Calculated properties

Within r²SCAN, YCuGa [Pnma] is found to have a shear modulus of 53.2 GPa, a Young's modulus of 133 GPa, a Poisson ratio of 0.25, a density of 6.54 g/cm³, a hydrostatic bulk modulus of 86.9 GPa and a universal anisotropy index of 0.19.
Within r²SCAN, Rh2PtInB [P4/mmm] is found to have a states at Fermi level with spin-orbit coupling of 0.10 per eV per atom.
Within r2SCAN+rVV10, ordered Cs1.5Rb0.5HgCl4 [P-3m1] is found to have a formation energy of -1.66 eV/atom.
Within r2SCAN shifted to the HSE06 gap, HgPtTeO6 [P-31c] is found to have a refractive index at long wavelengths of 2.31, an electronic permittivity of 5.33, a refractive index at 589 nm of 2.43, a birefringence at long wavelengths of 0.180, a birefringence at 589 nm of 0.216 and an onset of direct absorption at 1 per μm of 2.86 eV.
Within r²SCAN, KZnB3O6 [P-1] is found to have an electrons per atom (filled shells, O 2p) of 5.0 and a band centre from the valence band top (filled shells, O 2p) of -2.98 eV.
Cu15Nb2V3Se20 [P-42m] was studied in r²SCAN, where its nearest neighbours (V–Se) equals 2.35 Å, its nearest neighbours (Cu–Se) equals 2.40 Å and its nearest neighbours (Nb–Se) equals 2.45 Å.
ScCoH3 [Cmcm] was studied in r²SCAN, where its formation energy equals -0.50 eV/atom.
Within r2SCAN+rVV10, C9H11ClCu2O10 [Cmcm] is found to have a mean Bader charge (Cu) of 1.28 e, a mean Bader charge (H) of 0.48 e, a mean Bader charge (C) of 0.55 e, a mean Bader charge (O) of -1.21 e and a mean Bader charge (Cl) of -0.74 e.
Within r²SCAN, LaPtO3 [P21/m] is found to have a states at the Fermi level of 0.23 per eV per atom.
MnNiPtIn [F-43m] was studied in r²SCAN, where its states at the Fermi level equals 0.62 per eV per atom.
Bi2CuInSe5 [Cmc21] was studied in HSE06, where its calculated least direct gap equals 0.88 eV, its calculated band gap with spin-orbit coupling equals 0.59 eV and its calculated least direct gap with spin-orbit coupling equals 0.59 eV.
Within r²SCAN, Y6NiIr5 [Cmmm] is found to have an electrons per atom (filled shells, Y 4d) of 2.1, a band centre from the Fermi level (filled shells, Y 4d) of -2.79 eV, an electrons per atom (filled shells, Ni 3d) of 8.9, a band centre from the Fermi level (filled shells, Ni 3d) of -1.60 eV, an electrons per atom (filled shells, Ir 5d) of 8.1 and a band centre from the Fermi level (filled shells, Ir 5d) of -2.60 eV.